DFT results

Within PBE, α-quartz SiO2 is found to have a ΔE (vs. P41212 phase) of -7.90 meV/atom.